First-principles data

InZn2RbBr6 (C2/c, monoclinic)
functional: r²SCAN+rVV10
avg. Bader vol. (Rb): 28.1 Å^3
avg. Bader vol. (Zn): 13.7 Å^3
avg. Bader vol. (In): 34.2 Å^3
avg. Bader vol. (Br): 38.5 Å^3

RhNi4Ca2Sb3 (P-4m2, tetragonal)
functional: r²SCAN
bulk modulus B0: 100 GPa